First-principles data

We ran HSE on HfO₂ (Pbcn) (-1.5% uniaxial strain parallel to [001]) and found that its cell length a is 4.915 Å, its length of lattice vector b is 5.714 Å, its c is 5.128 Å, its ρ is 9.708 g/cm^3, its ⟨dNN⟩ is 2.027 Å and its minimum first-shell coordination distance d_min of Hf is 2.027 Å. Experimentally, unstrained HfO2 (tetragonal, P42/nmc) has a density of 10.1 g/cm³. We ran r2SCAN+D3(BJ) on Al2H2FBr3 (P3m1) and found that its cell volume per atom is 15 A^3/atom. We ran HSE on TaW3Se8 (P-6m2) and found that its density of states within about 0.4 eV of the Fermi energy is 0.150 states/eV per atom. When KNiO₆I (P312) (+2.4% uniaxial strain parallel to [0001]) is calculated with r²SCAN, the onset energy of strong light absorption (abs. coeff. 10/μm) is 1.939 eV, the refractive index at 589 nm is 3.102 and the absorption index k at 193 nm is 0.614. We ran GGA-PBEsol on Ga₂Al₂AsSb₃ (C2) and found that its heat of formation is -0.2 eV/atom. When CdHgSSe (Ima2) is calculated with GGA-PBEsol, the total energy with respect to the Pmm2-ordered phase is -0.513 meV atom⁻¹. When Cr2Mn3Al (P4/mmm) (+1.5% biaxial strain in the (100) plane) is calculated with r²SCAN, the density of states within about 0.2 eV of the Fermi energy is 0.507 states/eV per atom, the strain energy Es is 7.815 meV atom⁻¹ and the average in-plane normal stress (+ tensile, − compressive) is 7.369 GPa. When Al₃P₂As (P3m1) is calculated with optB88-vdW, the directionally averaged hole effective mass (harmonic mean) is 0.321 m0. We ran LDA on LiZrIrSn (F4̄3m) and found that its directionally averaged hole effective mass (harmonic mean) is 0.654 m0, its isotropic shear modulus μ (Hill approximation) is 81.30 GPa, its VRH Young's modulus is 208.8 GPa, its elastic stiffness coefficient c11 is 231.9 GPa and its elastic stiffness coefficient c12 is 126.0 GPa. We ran r2SCAN+rVV10 on CuNCO (Cmcm) and found that its me* is 0.56 m0. When C₅H₅NO₃S (P2₁/c) (at 3 gigapascals) is calculated with HSE06+D3, the calculated minimum vertical band gap is 4.290 eV. We ran r²SCAN on Ir₂NiCuAl₄ (Amm2) and found that its density of states within about 0.2 eV of the Fermi energy is 0.291 states/eV per atom, its isotropic shear modulus μ (Hill approximation) is 88.87 GPa, its VRH Young's modulus is 232.0 GPa, its Poisson's ratio νH in the Hill approximation is 0.305, its longitudinal acoustic velocity (polycrystalline average) is 5.674 km/s and its shear sound speed (polycrystalline) is 3.004 km/s. When Cd₄S₃Te (C2/c) is calculated with vdW-DF-cx, the density of states within about 0.4 eV of the Fermi energy is 0.244 states/eV per atom. We ran r²SCAN on SrCd₂Sb₂ (P3̄m1) (with the lattice vectors of SrCd₂As₂) and found that its K0 is 86 GPa. When Ti3MoCo2Si3 (Amm2) (-2% biaxial strain in the (001) plane) is calculated with r²SCAN, the cell length a is 3.378 Å, the length of lattice vector b is 10.55 Å, the c is 6.636 Å, the ρ is 6.204 g/cm^3, the ⟨dNN⟩ is 2.388 Å and the minimum first-shell coordination distance d_min of Co is 2.246 Å. When Tl₃NbP₂Cl₂ (Fmm2) is calculated with LDA (remark: doubtful: it includes the strain energy of another functional's geometry), the heat of formation is -0.4 eV/atom.